Simulation summary

[DFT (r2SCAN)] trigonal ScAl₃N₃ (space group P3m1, #156): density = 3.33 g/cm³, cohesive energy = 5.61 eV/atom, states at Fermi level = 0.178 per eV per atom
[DFT (PBEsol)] cubic Bi₃Rh₃O₁₁(111) slab (space group Pn3̄, #201): surface energy = 1.24 J/m²